Computed values

When the reaction O-Si(nPr)(OMe)2* + H2O → O-Si(nPr)(OH)(OMe)* + MeOH (co-reactant's ligand exchange; following O-H* + Si(nPr)(OMe)3 → O-Si(nPr)(OMe)2* + MeOH; the grafted Si is bonded to one O of the surface) on hydroxylated α-cristobalite SiO2(101) with 4.9 single silanols per nm² (1.63 nm² cell) is calculated with rev-vdW-DF2//r2SCAN+rVV10 (remark: r2SCAN+rVV10 missed its lab check on barriers; a higher saddle may lie on the way), the Ea (relative to the adsorbed state) is 1.31 eV, the apparent activation energy (TS relative to the separated reactants) is 0.61 eV and the energy barrier of the reverse surface reaction, from adsorbed products is 1.01 eV.

We ran r2SCAN+rVV10 on the ligand transfer F* + Al(CH3)3 → CH3* + AlF(CH3)2, which hands CH3 to a top Al atom (originally bonded to 5 F) on AlF3 (amorphous) (1.39 nm² cell) (remark: this method missed its lab check on barriers; a higher saddle may lie on the way; one site of one small amorphous model) and found that its activation energy Ea, referenced to the adsorbed state is 0.16 eV, its energy of the transition state relative to the isolated reactants is -0.72 eV, its transition-state energy relative to the adsorbed products is 0.79 eV and its overall energy barrier, desorption included (largest energy rise from any state to any later state) is 1.30 eV.

When the reaction Si-O + H2O → Si-OH + H-O of one molecule with one Si-O bond in Hf2Si2O5N2 in the amorphous state (at one 1.59 Å bond picked as typical, with the attacked Si bonded to 4 O, and the leaving O to 1 Si and 1 Hf at an angle of 129° to the bond) is calculated with r2SCAN+rVV10 (remark: barely checked against measurements; a learned potential made the glass; other bonds change too; probably about 0.2 eV too low, to judge by coupled cluster on molecules; the search is unsure in glasses with a metal; includes the molecule's move from another atom, where it may react more easily; the attacked bond doesn't fully break), the energy barrier relative to the most stable pre-reaction complex at the bond is 1.42 eV.

When the reaction O-H* + O-MoF5* → (O)2MoF4* + HF (later ligand exchange; following O-H* + MoF6 → O-MoF5* + HF; the grafted Mo is bonded to one O of the surface) on hydroxylated α-Al2O3(0001), with 15.3 bridging OH per nm² (1.37 nm² cell) is calculated with r2SCAN+rVV10 (remark: this method missed its lab check on barriers; a higher saddle may lie on the way; a lower path may exist), the barrier height is 1.40 eV and the energy barrier of the reverse surface reaction, from adsorbed products is 0.97 eV.

We ran RPBE//r2SCAN+rVV10 on the reaction B2H6(g) → BH3* + BH3(g) (dissociative adsorption) at the two atoms of one dimer (bare Ge and bare Ge) on Si0.75Ge0.25(001)-(2×1) with H background coverage around the reaction site, fully strained to Si (−1.0%) (2.36 nm² cell) (remark: r2SCAN+rVV10 missed its lab check on barriers; one random arrangement of the alloy; the products lie above the transition state; the saddle covers only part of the step) and found that its Ea (relative to the adsorbed state) is 0.57 eV, its apparent activation energy (TS relative to the separated reactants) is 0.64 eV and its overall activation energy, largest rise from any state to a later one, with desorption included is 0.93 eV.

When the reaction PH3(g) → PH2* + H* (dissociative adsorption) at the two atoms of one dimer (bare Si and bare Si) on otherwise Cl-passivated Si(001)-2×1 surface (2.36 nm² cell) is calculated with RPBE//r2SCAN+rVV10 (remark: r2SCAN+rVV10 missed its lab check on barriers), the Ea (relative to the adsorbed state) is 0.64 eV, the apparent activation energy (TS relative to the separated reactants) is -0.18 eV and the reverse barrier is 1.65 eV.

We ran RPBE//r2SCAN+rVV10 on the reaction F* + H* → HF (ligand's removal by adsorbed hydrogen; following HF → F* + H*) on clean (111) surface of Ir (1.02 nm² cell) (remark: not checked against measurements) and found that its ΔE‡ (from the start of the path) is 0.55 eV and its energy barrier of the reverse surface reaction, from adsorbed products is 0.71 eV.

When the etch step NF3(g) → F (on 2 Ru) + 2 F (each on 3 Ru) + N (on 1 Ru) (NF3 breaking its N-F bond) on clean Ru(0001) slab (1.01 nm² cell) is calculated with r2SCAN+rVV10 (remark: not checked against measurements), the activation energy Ea, referenced to the adsorbed state is 0.01 eV, the energy of the transition state relative to the isolated reactants is -0.62 eV, the reverse barrier is 6.74 eV and the Ea,overall (largest rise from any state to a later one) is 0.01 eV.

When the reaction Mo(NMe2)4 → Mo(NMe2)3* + NMe2* (with further changes of bonds; Mo(NMe2)4 = tetrakis(dimethylamido)molybdenum) on hydroxylated m-ZrO2(-111), bridging OH coverage 4.5 nm⁻² (1.33 nm² cell) is calculated with rev-vdW-DF2//r2SCAN+rVV10 (remark: r2SCAN+rVV10 missed its lab check on barriers; a lower path may exist; includes a rearrangement of the surface; its electronic state is in doubt), the activation energy Ea referenced to the adsorbed state is 1.06 eV.

When the reaction MeSH → CH3S* + H* (by C-H scission; MeSH = methanethiol) on bare Mo(110) (1.12 nm² cell) is calculated with RPBE//r2SCAN+rVV10 (remark: r2SCAN+rVV10 missed its lab check on barriers), the activation energy Ea referenced to the adsorbed state is 0.89 eV and the apparent barrier (transition state vs. separated reactants) is 0.02 eV.

When the reaction MoO2Cl2 → MoO2Cl* + Cl* (dissociative adsorption) on unpassivated monoclinic HfO2(-111) surface (1.31 nm² cell) is calculated with r2SCAN+rVV10 (remark: this method missed its lab check on barriers; no saddle was found; the barrier from the intact adsorbed state is unknown), the ΔE‡ (from the start of the path) is 0.00 eV.

We ran optB88-vdW//r2SCAN+rVV10 on the reaction Mo(CO)5* + H2 → Mo(CO)5(H2) (which leaves the surface) on amorphous WO3 with 4.1 OH per nm² (a model of tungsten's native oxide), carrying the product of Mo(CO)6 → Mo(CO)5* + CO (1.46 nm² cell) (remark: not checked against measurements; one patch of a glass that a learned potential made; the precursor's own reaction is doubtful) and found that its activation energy Ea referenced to the adsorbed state is 0.60 eV, its apparent barrier (transition state vs. separated reactants) is 0.45 eV, its reaction energy from the separated reactants to the adsorbed products is 0.04 eV, its overall reaction energy, separated reactants to separated products is 0.72 eV and its energy required to desorb the gaseous product is 0.68 eV.

When the reaction Hf(NEtMe)4 → C12H31HfN4* + H* (by C-H scission, on the surface's metal atoms; Hf(NEtMe)4 = tetrakis(ethylmethylamido)hafnium) on TiN(100) (clean surface) (1.16 nm² cell) is calculated with rev-vdW-DF2//r2SCAN+rVV10 (remark: r2SCAN+rVV10 missed its lab check on barriers; crowded by its periodic images), the activation energy Ea referenced to the adsorbed state is 1.19 eV and the apparent barrier (transition state vs. separated reactants) is -1.15 eV.

When the reaction B-O + H2O → B-OH + H-O of one molecule with one B-O bond in Si28B6P4O75 glass (a borophosphosilicate with Si, B and P in the atomic proportions 14:3:2) (at the bond with the lowest transition state found) is calculated with PBE0-D3(BJ) on r2SCAN+rVV10 geometries (remark: barely checked against measurements; the glass is a bond-switching model; probably about 0.2 eV too low, to judge by coupled cluster on molecules), the energy barrier relative to the most stable pre-reaction complex at the bond is 0.86 eV.

When the reaction O-H* + RuCp2 → O-Ru(C5H5)* + CpH (RuCp2 = bis(cyclopentadienyl)ruthenium) on amorphous Ta2O5 with 4.7 OH per 100 Å² of surface (1.27 nm² cell) is calculated with rev-vdW-DF2//r2SCAN+rVV10 (remark: r2SCAN+rVV10 missed its lab check on barriers; one patch of a glass that a learned potential made; the slab has a lower form), the activation energy Ea referenced to the adsorbed state is 1.34 eV and the apparent barrier (transition state vs. separated reactants) is 0.38 eV.

When the reaction MoO2Br* + H2 → MoHO2* + HBr on amorphous Si3N4 at coverages of 4.3 NH2/nm² and 4.3 NH/nm² after conversion of one N-H* site to N-MoO2Br* by MoO2Br2 with release of HBr (1.16 nm² cell) is calculated with HSE06-D3(BJ)//r2SCAN+rVV10 (remark: not checked against measurements; its edge-sharing tetrahedra may be unusually reactive; one patch of a glass that a learned potential made; the precursor's own reaction is doubtful; the slab has a lower form), the activation energy Ea referenced to the adsorbed state is 1.03 eV, the apparent barrier (transition state vs. separated reactants) is 0.90 eV and the overall reaction energy, separated reactants to separated products is 1.34 eV.